formula	symmetry	system	functional	remark	result
ordered Ba0.5Sr1.5Ge	Pmc2_1	n-type conduction	r²SCAN + SOC	The undoped crystal's own electrons and holes change the coefficient by 10 μV/K or more up to 10¹⁸ per cm³ at 600 K and up to 10¹⁹ at 900 K, and the second set's often at heavier doping and lower temperature too. Those values hang on the gap, and on giving electrons and holes the same relaxation time. r2SCAN usually makes a gap too narrow. HSE06 gives these bands a gap of 0.54 eV	Seebeck coefficient at 600 K and a carrier concentration of 1e+18 cm⁻³ -281 μV/K; Seebeck coefficient at 600 K and a carrier concentration of 1e+19 cm⁻³ -231 μV/K; Seebeck coefficient at 600 K and a carrier concentration of 1e+20 cm⁻³ -94 μV/K; Seebeck coefficient at 600 K and a carrier concentration of 1e+21 cm⁻³ -64 μV/K
gamma-trititanium pentoxide	C2/c	-	r²SCAN+U	-	Δa/a0 in percent at a ΔV/V0 of 1% 0.37; axial strain εb (%) at a volume strain of 1% 0.34; percent change in lattice parameter c per 1% change in volume 0.35
YAgSe2	P-421m	at 300 K	r²SCAN	-	median mean free path Λ of thermal energy carriers 25 nm; median speed of heat-carrying phonons 1.8 km/s; median relaxation time τ of the heat carriers 13 ps
Ag4HgGe2S7	Cc	XPS Ge 3d5/2 signal	HSE06	-	binding energy with respect to the top of the valence band 29.61 eV
SrSc2S4	Pnma	-	r²SCAN	-	energy above the ground-state hull 0.0 meV per atom; E_coh 5.41 eV atom⁻¹; density ρ 3.34 g/cc
Ba2Zr7O16	R-3	at 300 K	r²SCAN	-	median mean free path Λ of thermal energy carriers 36 nm; median speed of heat-carrying phonons 3.5 km/s; median relaxation time τ of the heat carriers 9.1 ps
In(TeO3)F	P2_1/c	n-type conduction	HSE06 + SOC	-	Seebeck coefficient at 900 K and a carrier concentration of 1e+18 cm⁻³ -720 μV/K; Seebeck coefficient at 900 K and a carrier concentration of 1e+19 cm⁻³ -522 μV/K; Seebeck coefficient at 900 K and a carrier concentration of 1e+20 cm⁻³ -324 μV/K; Seebeck coefficient at 900 K and a carrier concentration of 1e+21 cm⁻³ -136 μV/K
lithium metaarsenate	C2/c	absolute temperature 300 K	r²SCAN	-	lattice contribution to the thermal conductivity parallel to a 1.5 W/m·K; b-axis lattice thermal conductivity 1.5 W/m·K; c-axis phonon thermal conductivity kph 2.8 W/m·K
Zr3AlN	Cmcm	-	r²SCAN	-	axial thermal expansivity (1/a)(da/dT) at 300 K 4.6 ppm/°C; thermal expansion coefficient along the b axis at 300 K 9.6 ppm/°C; lattice thermal expansion coefficient (1/c)(dc/dT) at 300 K 6.0 ppm/°C
KAlSiS4	I-4	absolute temperature 300 K	r²SCAN+rVV10	-	median mean free path Λ of thermal energy carriers 2.6 nm; median speed of heat-carrying phonons 2.2 km/s; median relaxation time τ of the heat carriers 1.3 ps
Sc2S3	Fddd	at 300 K	r²SCAN	-	phononic part of the thermal conductivity 5.1 W/m·K; lattice thermal conductivity κ_pure of isotopically pure material 5.2 W/m·K; lattice contribution to the thermal conductivity with 100 nm grains 3.1 W/m·K; phonon thermal diffusivity Dph 3.0 mm²/s; constant-volume heat capacity 1.74 MJ/(m³ K); anharmonic linewidth/frequency (heat-capacity-weighted, %) 1.2
CaCrF6	R-3	-	r²SCAN+U	-	Ca root mean square displacement (1D RMSD) at 0 K 0.054 Å; Cr root mean square displacement (1D RMSD) at 0 K 0.044 Å; F root mean square displacement (1D RMSD) at 0 K 0.072 Å
ErNiBC	P4/nmm	-	r²SCAN	4f levels left out	computed band gap 0.00 eV
RbDyS2	R-3m	absolute temperature 300 K	r²SCAN+rVV10	-	median mean free path Λ of thermal energy carriers 28 nm; median speed of heat-carrying phonons 2.0 km/s; median relaxation time τ of the heat carriers 14 ps
AlPTe4	P-42c	-	r²SCAN+rVV10	-	vibrational free energy F_vib at T = 50 K 27 meV per atom; vibrational free energy F_vib at T = 100 K 20 meV per atom; vibrational free energy F_vib at T = 200 K -7 meV per atom; vibrational free energy F_vib at T = 298 K -45 meV per atom; vibrational free energy F_vib at T = 600 K -203 meV per atom; vibrational free energy F_vib at T = 1000 K -471 meV per atom
LaAg5F8	I-4m2	-	r²SCAN + SOC	The undoped crystal's own electrons and holes change the coefficient by 10 μV/K or more up to 10¹⁹ per cm³ at 900 K, and the second set's often at heavier doping and lower temperature too. Those values hang on the gap, and on giving electrons and holes the same relaxation time. r2SCAN usually makes a gap too narrow. HSE06 gives these bands a gap of 2.62 eV; The holes are so heavy that they may hop rather than move in bands, which the calculation assumes	Seebeck coefficient S of the undoped material at 900 K -665 μV/K